{"compound": "TiPo", "space_group": "#194", "system": "(11-20) face, 3.7 Å thick film", "method": "HSE06", "WF [eV]": 3.75}
{"compound": "Ti2As", "space_group": "#62", "system": "(001) face, 4.1 Å thick film", "method": "PBEsol", "WF [eV]": 4.11}
{"compound": "Ir4Zn5", "system": "thin (110)-oriented layer, ~11 Å thick ({100} of the parent cubic lattice), outermost Zn replaced by Cd", "method": "PBEsol", "WF [eV]": 4.92}
{"compound": "CuFeSb", "space_group": "P4/nmm", "system": "(100) surface, 9.6 Å film", "method": "r2SCAN", "WF [eV]": 4.44}
{"compound": "Sc5RuPd4", "space_group": "#123", "system": "(110) face, 6.9 Å thick film", "method": "HSE03", "WF [eV]": 3.76}
{"compound": "Ti2CuAl", "space_group": "#11", "system": "(001) face, 22.5 Å thick film", "method": "PBEsol", "WF [eV]": 4.28}
{"compound": "WFe3", "space_group": "Pm-3m", "system": "(111) surface, 6.2 Å film", "method": "LDA", "remark": "doubtful", "WF [eV]": 5.41}
{"compound": "Mo2S2SeTe", "system": "I_S defect (site 1 of 2) in a sheet, 1 out of 12", "method": "HSE06", "remark": "doubtful: the k-mesh, or the interpolation on it, may be too coarse", "WF [eV]": 3.82}
{"compound": "PdAu", "space_group": "Pmma", "system": "(100) surface, 9.3 Å film", "method": "r2SCAN", "WF [eV]": 5.28}
{"compound": "Sc2Zr2N3", "space_group": "C2/m", "system": "(001) surface, 10.9 Å film", "method": "r2SCAN+SOC", "WF [eV]": 3.48}
{"compound": "Rh2CuAl3", "space_group": "#123", "system": "(110) face, 8.3 Å thick film", "method": "r2SCAN", "WF [eV]": 4.76}
{"compound": "AgCuTeO", "space_group": "P4/nmm", "system": "(100) surface, 5.6 Å film", "method": "PBEsol", "WF [eV]": 4.99}
{"compound": "titanium monofluoride", "space_group": "#166", "system": "2D slab, 2L", "method": "HISS", "WF [eV]": 3.77}
{"compound": "Zr3Ti3GeSi2", "space_group": "#189", "system": "(10-10) face, 18.2 Å thick film", "method": "HSE06", "WF [eV]": 3.53}
{"compound": "Fe2Co3Ni2", "space_group": "C2/m", "system": "(100) surface, 7.7 Å film", "method": "r2SCAN", "WF [eV]": 4.12}
{"compound": "YBiSe", "space_group": "#129", "system": "(100) face, 6.3 Å thick film", "method": "r2SCAN", "WF [eV]": 4.54}
{"compound": "Ir2RhCo3", "space_group": "#156", "system": "(11-20) face, 7.9 Å thick film", "method": "HSE06", "remark": "doubtful", "WF [eV]": 4.39}
{"compound": "Y5Bi4S", "space_group": "#87", "system": "(001) face, 6.1 Å thick film", "method": "r2SCAN+SOC", "WF [eV]": 3.56}
{"compound": "HfWS4", "space_group": "#4", "system": "(100) face, 5.6 Å thick film", "method": "PBEsol", "WF [eV]": 5.38}
{"compound": "MgTiTa", "space_group": "#129", "system": "(110) face, 6.9 Å thick film", "method": "r2SCAN", "WF [eV]": 4.12}
{"compound": "NbMo5", "space_group": "#12", "system": "(010) face, 8.9 Å thick film", "method": "WC", "WF [eV]": 4.22}
{"compound": "LaCuNiGe2", "space_group": "#119", "system": "(100) face, 6.3 Å thick film", "method": "r2SCAN", "WF [eV]": 3.85}
{"compound": "La4RhIn", "space_group": "#15", "system": "(001) face, 5.6 Å thick film", "method": "PBEsol", "WF [eV]": 2.66}
{"compound": "Ag2SiTe3", "space_group": "#44", "system": "(010) face, 6.5 Å thick film", "method": "PBEsol", "WF [eV]": 4.75}
{"compound": "Co2AgCu", "space_group": "I4/mmm", "system": "(100) surface, 5.3 Å film", "method": "r2SCAN", "WF [eV]": 4.35}
{"compound": "VHfNbC3", "space_group": "P3m1", "system": "(11-20) surface, 7.8 Å film", "method": "PBEsol", "WF [eV]": 3.78}
{"compound": "Bi", "space_group": "P63/mmc", "system": "(10-11) surface, 7.7 Å film", "method": "GAM", "WF [eV]": 4.22, "experimental value": "Bi (R-3m): work function 4.25 eV (photoelectric)"}
{"compound": "ZrTiCu", "space_group": "P4/nmm", "system": "(100) surface, 4.6 Å film", "method": "HISS", "WF [eV]": 3.57}
{"compound": "Fe5Ir", "space_group": "#65", "system": "(100) face, 8.1 Å thick film", "method": "HISS", "WF [eV]": 4.77}
{"compound": "WFe5Al4", "space_group": "P4/mmm", "system": "(110) surface, 8.1 Å film", "method": "HSE06", "WF [eV]": 4.59}
{"compound": "NbRu2Fe", "space_group": "#123", "system": "(110) face, 8.8 Å thick film", "method": "r2SCAN", "WF [eV]": 4.62}
{"compound": "AuAgIn", "space_group": "#107", "system": "(110) face, 4.5 Å thick film", "method": "PBEsol", "WF [eV]": 4.29}